Simulation summary

According to r2SCAN, ScAlCO (space group R-3m) has a density of 3.58 g/cm³, an energy above competing phases of 15 meV/atom and a cohesive energy of 6.43 eV/atom.